Computed values

1. USc2NaO6 [R3, no. 146]: r2SCAN+U shifted to the HSE06 gap threshold energy for direct absorption of 1 per micrometer 3.86 eV, calculated absorption onset energy minus bandgap 0.03 eV, threshold energy for direct absorption of 10 per micrometer 5.34 eV, direct absorption coefficient at 589 nm 0.00 per μm, limiting efficiency of a 0.5-micrometre-thick solar cell based on the direct absorption spectrum 0.1 %
2. Ag2SiTe3 [P2_1/c, no. 14]: r2SCAN+rVV10 centre of gravity of the occupied Te 5p states with respect to the top of the valence band -2.83 eV